First-principles data

Q: What does DFT (r2SCAN) give for HfO (space group P-62m)?
A: The rigidity modulus is 139 GPa and the Young modulus is 346 GPa.

Q: What does DFT (r2SCAN) give for ScRe$_2$B$_4$ (space group Immm)?
A: The rigidity modulus is 204 GPa and the Young modulus is 494 GPa.

Task: estimate the DFT (r2SCAN) result for ScWB4 (space group Pbam).
Answer: rigidity modulus 193 GPa and Young modulus 457 GPa

Q: What does DFT (r2SCAN) give for MgAl3B8 (space group P6/mmm)?
A: The rigidity modulus is 125 GPa and the Young modulus is 308 GPa.